First-principles data

1. an N dangling bond (backed by two Si) near the interface of Si3N4 on Si(001), 1.6 Å into the amorphous Si3N4 from interface 1, total charge 0, reaction: N• + H2 → N-H + H: HISS (remark: one path at one site in one model; the dangling bond's spin starts on another atom; the bonds that change differ from those named; not checked against measurements) forward barrier 1.43 eV, reverse barrier 1.10 eV, reaction energy (final less initial state) 0.33 eV
2. splitting of chemisorbed CH3Br into adsorbed CH3 and a bromine adatom on Si-terminated NbSi2(10-12): RPBE//rev-vdW-DF2 activation barrier from the adsorbed reactant 0.80 eV, energy of the transition state relative to the gas-phase reactant 0.87 eV
3. Y-substituted Al0.75Sc0.25N in the layered hexagonal phase, kept flat, with Y at 16.7% cation-site occupancy, epitaxially strained to the (0001) plane of the wurtzite phase at -2% biaxial strain, single Al28Sc12Y8N48 SQS: r2SCAN (remark: not checked against measurements) lattice constant a 3.287 Å, lattice constant c 4.791 Å
4. ZrN in Fm-3m, Al migration by the vacancy mechanism, on N's site, paired with a vacancy of N: PBEsol on r2SCAN geometries (remark: not checked against measurements; activation energies built on it missed their lab check) migration barrier (in all three dimensions) 2.56 eV, top of the highest hop in which the guest moves (above the lowest guest-vacancy pair) 2.56 eV
5. amorphous InGaZnO4 with 6.9 OH per 100 Å² of surface, reaction [C4H9S]* + Ru(tmm)(CO)3 → [C4H9S]Ru(tmm)(CO)2* + CO (Ru(tmm)(CO)3 = tricarbonyl(trimethylenemethane)ruthenium) at a full inhibitor layer of butanethiol (bound by BuSH + OH* → C4H9S* + H2O; 5.2 per nm²), slab cell with a surface area of 1.16 nm²: rev-vdW-DF2//r2SCAN+rVV10 (remark: not checked against measurements; a higher saddle may lie on the way; from a constrained structure, not a true saddle; one patch of a glass that a learned potential made; the slab has a lower form) transition-state energy (relative to the separated reactants) 2.53 eV, activation barrier (from the adsorbed state) 3.01 eV
6. cubic germanium (Ge) in Fd-3m, tensile axis [111], superimposed isotropic tension held at 2 GPa, remaining stresses relaxed, with the hydrostatically expanded crystal as the stress and strain reference: HSE06 on r2SCAN geometries (remark: on a coarse k-mesh that may miss the band edges) band gap (at r2SCAN's highest stress) 0.00 eV
7. dissociative electron attachment to gas-phase C2H3Cl yielding H⁻ and CHClCH, parent molecule: chloroethylene: PBE0-D3(BJ)//ωB97X-D3(BJ) (remark: not checked against measurements) thermochemical threshold energy at 0 K 4.05 eV
8. adsorbed CF on amorphous Al2O3 at an OH coverage of 7.2 groups per nm², coverage 0.90 per nm², reacted: split into C (on O) and F (on Al), 1 C-F bond opened: ωB97M-V//r2SCAN+rVV10 (remark: not checked against measurements; one small patch, and a learned potential made the glass; the surface is metastable, as it has a lower form; other products may be lower) reactive adsorption energy from the gas (negative if exothermic) -2.19 eV
9. amorphous SiOCN containing 11 atomic percent hydrogen (modeled as Si40O40N18C10H14), reaction Si-N + NH3 → Si-NH2 + H-N of one molecule with one Si-N bond, single site picked for low TS energy, d(Si–N) = 1.8 Å, attacked Si coordination 1 O + 2 N + 1 C, leaving N coordination 3 Si, ∠Si–N–Si = 111° and 131° from that bond: r2SCAN+rVV10 (remark: not checked against measurements; the glass is a bond-switching model; other bonds change too) energy of the molecule beside the bond before it reacts (relative to the free gas and the empty glass) -0.39 eV
10. hexagonal tantalum disilicide (TaSi2) in P6222, vacancy-mediated Pt diffusion, substituting for Si, as a complex with a vacant Si site: optB86b-vdW on r2SCAN geometries (remark: not checked against measurements; activation energies built on it missed their lab check) migration barrier (along [001]) 0.82 eV, upper bound on the migration barrier (in all three dimensions) 0.82 eV, top of the highest hop in which the guest moves (above the lowest guest-vacancy pair) 0.82 eV
11. surface reaction CoCl2* + H* ⟶ CoCl* + HCl* on the Co/Si-terminated CoSi2(110) slab: optB88-vdW//rev-vdW-DF2 (remark: this method puts whole depositions too far uphill) reaction energy (each species adsorbed separately) 0.37 eV
12. gaseous BBr, name: boron monobromide: CCSD(T)//ωB97X-D3(BJ) (remark: not checked against measurements) adiabatic electron affinity 0.17 eV, anion vertical detachment energy 0.42 eV
13. Hf0.5Zr0.5O2:Ga (Pca2₁, 6.25% cation-site substitution, 1.56% of O sites vacant for charge balance), (111) film under 0% biaxial strain, one quasirandom Hf15Zr15Ga2O63 supercell, lowest of the unconstrained polarization-reversal paths found, 32 f.u. reversed: HSE06 on r2SCAN+rVV10 geometries (remark: not checked against measurements) switching barrier 25.5 meV per formula unit
14. elementary step cyclo[C(CHCH)CHCHCHCHCH]* + O* -> cyclo[C(CHC)CHCHCHCHCH]* + OH* on the Ru(0001) surface: harmonic transition-state theory on rev-vdW-DF2 (remark: this method missed its lab check on barriers) log10 of the forward rate constant in s⁻¹ (200 °C, per site at unit coverages) -1.1, log10 of the forward rate constant in s⁻¹ (300 °C, per site at unit coverages) 1.4, log10 of the forward rate constant in s⁻¹ (400 °C, per site at unit coverages) 3.2, log10 of the backward rate constant in s⁻¹ (300 °C, per site at unit coverages) 5.2
15. reaction [NbF4(OH)(H2O)](aq) ⇌ [NbOF4(H2O)]⁻(aq) + H⁺(aq): ωB97M-V/SMD//B3LYP-D4 with no outer waters and a literature proton hydration energy (remark: this method missed its lab check; the method's mean absolute error on like measurements is 4.1 log units) pKa at 25 °C -7.5, standard Gibbs energy of reaction at 25 °C -42.9 kJ/mol
16. dehydrated amorphous SiO2 with strained, exposed Si sites and 1.4 free OH/nm², Cl atom (in Cl4MoO; bonded to Mo; accepting an H bond from O; one of 4 alike) of reacted MoOCl4 (inserted into a surface Si-O bond), adsorption density 0.69 nm⁻²: r2SCAN ΔSCF on r2SCAN+rVV10 geometries (remark: not checked against measurements; one small patch, and a learned potential made the glass; the surface is metastable, as it has a lower form; other products may be lower) core-level Cl 2p3/2 binding-energy shift (relative to Cl bonded to Mo in gaseous MoOCl4) -1.21 eV, initial-state part of the Cl 2p3/2 shift (relative to Cl bonded to Mo in gaseous MoOCl4) -0.47 eV, final-state (screening) part of the Cl 2p3/2 shift (relative to Cl bonded to Mo in gaseous MoOCl4) -0.74 eV